Computed values

At the DFT-PBEsol level, Ca2TiGeO6 (R-3) shows a calculated direct band gap of 3.24 eV.

At the hybrid DFT (HSE06) level, PbGe2Se2S (Cc) shows a calculated direct band gap of 1.64 eV.

According to hybrid DFT (HSE06), TlAg₂InTe₄ (I4̄2m, #121) has a calculated direct band gap of 0.17 eV.

According to hybrid DFT (HSE06), Na3LuI6 (C2) has a calculated direct band gap of 4.61 eV.